Computed values

An O atom (bonded to 1 In and 3 Zn at 1.96 to 2.10 Å) in amorphous In-Zn oxide (In:Zn = 1:3) (defect-free, quenched sample 3) was studied in LAK on r2SCAN geometries (remark: such values missed their lab check; a learned potential made the glass), where its ¹⁷O quadrupole coupling constant (C_Q) equals 1.44 MHz.